First-principles data

According to rev-vdW-DF2, the band of the rock of SiH3 bonded to Si (mixed with the motion of the slab's own bonds; 2 modes per cell) at the reacting site after the step SiH3Cl(g) → SiH3* + Cl* (at two bonded surface atoms (bare Si and bare Si)) on otherwise H-covered Si(110) (1.3 nm² cell) (remark: not checked against measurements; the product may have lower forms) has an infrared intensity (per cell, field normal to the surface) of 3.3 km/mol.

According to rev-vdW-DF2, the band of the umbrella of CH3 bonded to Si (2 modes per cell) at the reacting site after the step O-H* + SiMe3Cl → O-SiMe2Cl* + CH4 on amorphous SiO2 with 4.1 OH per nm² (1.5 nm² cell) (remark: not checked against measurements; one small patch, and a learned potential made the glass; the product may have lower forms) has an infrared intensity (per cell, field normal to the surface) of 20 km/mol.